crystal, symmetry, method, density of states within about 0.2 eV of the Fermi energy [states/eV per atom], Hill shear modulus [GPa], E_Hill [GPa], Hill-averaged Poisson ratio, "theoretical Vickers hardness (H_v, empirical model) [GPa]", longitudinal wave speed c_L in a polycrystal [km/s]
Sn₃Si₆C, Imm2, DFT (PBEsol), 0.132, 42.99, 109.4, 0.273, 6.492, 5.764